Computed values

DFT-r2SCAN gives the Fe-Co-Pt-Cu compound Fe2CoPt4Cu in P4mm a G of 87 GPa and a Young's modulus of elasticity of 232 GPa.
DFT-r2SCAN predicts that yavapaiite-type BaGe(PO4)2 in C2/m has a G of 54 GPa and a Young's modulus of elasticity of 133 GPa.
r²SCAN+rVV10 predicts that europium gallium silicide (Eu2GaSi) in Amm2 has a G of 32 GPa and a Young's modulus of elasticity of 78 GPa.
DFT-r2SCAN predicts that sodium hafnium fluoride (Na5Hf2F13) in C2/m has a G of 24 GPa and a Young's modulus of elasticity of 63 GPa.
DFT-r2SCAN predicts that potassium lead oxide (K2PbO3) in P6_3/mcm has a G of 34 GPa and a Young's modulus of elasticity of 87 GPa.
DFT-r2SCAN predicts that the Y-Ir-Cu compound Y4IrCu3 in Pmm2 has a G of 25 GPa and a Young's modulus of elasticity of 68 GPa.
DFT-r2SCAN predicts that the Cu-Al compound Cu5Al in P-62m has a G of 56 GPa and a Young's modulus of elasticity of 151 GPa.
r²SCAN+rVV10 gives scandium telluride (Sc2Te) in Pnma a G of 44 GPa and a Young's modulus of elasticity of 110 GPa.
r²SCAN+rVV10 gives CsAuI2Br in I4/mmm a G of 5 GPa and a Young's modulus of elasticity of 14 GPa.
DFT-r2SCAN gives titanium vanadium oxide (Ti2VO5) in C2/c a G of 88 GPa and a Young's modulus of elasticity of 230 GPa.
DFT-r2SCAN gives sodium silver oxide (Na5AgO4) in C2/m a G of 24 GPa and a Young's modulus of elasticity of 63 GPa.
r²SCAN+rVV10 gives Re4As6Se3 in R3m a G of 74 GPa and a Young's modulus of elasticity of 182 GPa.
DFT-r2SCAN predicts that terbium palladium germanide (TbPdGe) in Pnma has a G of 52 GPa and a Young's modulus of elasticity of 136 GPa.
DFT-r2SCAN predicts that the Y-In compound Y2In in P6_3/mmc has a G of 30 GPa and a Young's modulus of elasticity of 76 GPa.
DFT-r2SCAN gives calcium aluminum boride (CaAlB4) in Cmmm a G of 145 GPa and a Young's modulus of elasticity of 336 GPa.
r²SCAN+rVV10 predicts that AgAlSiTe4 in I-4 has a G of 19 GPa and a Young's modulus of elasticity of 49 GPa.